{"formula": "otherwise H-covered 4H-SiC(0001) with bilayer steps", "case": "reaction F* + H* → HF(g) (recombinative desorption) at an atom of a step's edge and a top atom bonded to it (C-F and Si-H), 2.62 nm² cell", "xc": "transition-state theory on RPBE//r2SCAN+rVV10", "remark": "r2SCAN+rVV10 missed its lab check on barriers", "log10 of the rate constant of crossing the barrier in s⁻¹ (1100 °C)": 3.3, "log10 of the rate constant of crossing the barrier in s⁻¹ (1350 °C)": 5.0, "log10 of the rate constant of crossing the barrier in s⁻¹ (1600 °C)": 6.2}
{"formula": "β-phase Si₃N₄(0001) with mixed surface termination, 6.0 NH₂ plus 6.0 NH per nm²", "case": "etch step (*N)2(*NH)Si(NH2) + HF(g) + NH3(g) → (*N)2SiF(NH2)···*NH2 + NH3(g) (HF adding across the Si-N back bond (to *NH), with NH3 as the proton's relay), A = 1.50 nm² per surface cell", "xc": "transition-state theory on ωB97M-V//r2SCAN+rVV10 with a CCSD(T) cluster correction", "remark": "r2SCAN+rVV10 missed its lab check on barriers; a lower path may exist", "log10 of the rate constant of crossing the barrier in s⁻¹ (from the adsorbed state, 25 °C)": -16.3, "log10 of the rate constant of crossing the barrier in s⁻¹ (from the adsorbed state, 250 °C)": -4.5, "log10 of the rate constant of crossing the barrier in s⁻¹ (from the adsorbed state, 600 °C)": 1.8}